1. amorphous InGaZnO4 of low density (4.75 g/cm³), O atom (bonded to 2 In and 2 Zn; 2.46 Å from the defect) at an O vacancy holding two H (charge 0; as two H on metals; the missing O was bonded to 1 In and 3 Zn; nearest metals Zn at 1.9 Å, In at 2.0 Å, Zn at 2.1 Å, Zn at 2.9 Å and Zn at 3.1 Å): r²SCAN (remark: not checked against measurements; a learned potential made the glass; with the core hole its sign may differ) O 1s XPS binding energy shift (initial-state approximation) referenced to the mean of all O sites in the defect-free film 0.02 eV, change in the atom's initial-state O 1s binding energy on introducing the defect 0.23 eV